Simulation summary

When a (100)-oriented NaLi2CrO4 surface (#121) (12.5 Å thin film) is calculated with r2SCAN, the largest local spin magnetic moment μ_spin is 0.895 μ_B.